DFT results

DFT-r2SCAN run on SnO2 (P42/mnm) with Mn on 4.17% of the Sn sites (1.1×10²¹ cm⁻³), periodic array of neutral dopants, at the undoped r2SCAN lattice, no spin-orbit coupling (remark: not checked against measurements) finished: mean energy of the 2nd-lowest spin-minority Mn d-like level in the CB above the VB edge = 3.65 eV, bottom of the second-lowest minority-spin Mn d level in the conduction band above the valence band edge = 3.38 eV, upper edge of the second-lowest minority-spin Mn d level in the conduction band relative to the VBM = 3.79 eV, occupation of the second-lowest resonant Mn d level in the conduction band, spin-minority channel = 0.0 %, percentage of the second-lowest minority-spin Mn d level in the conduction band localized on Mn = 58 %
HSE06 on r²SCAN geometries run on Mn-doped 4H-SiC (P6₃mc, 3.0×10²¹ cm⁻³, 6.25% of Si sites substituted), periodically repeated neutral dopants, k site coordinated by 4 C, r2SCAN lattice constants of the pristine host, site symmetry 3m, no SOC (remark: not checked against measurements; another form is close in energy, and other methods may prefer it) finished: mean energy of the 2nd-lowest spin-minority Mn d-like level in the CB above the VB edge = 5.81 eV, bottom of the second-lowest minority-spin Mn d level in the conduction band above the valence band edge = 5.67 eV, upper edge of the second-lowest minority-spin Mn d level in the conduction band relative to the VBM = 6.05 eV, occupation of the second-lowest resonant Mn d level in the conduction band, spin-minority channel = 0.0 %, percentage of the second-lowest minority-spin Mn d level in the conduction band localized on Mn = 33 %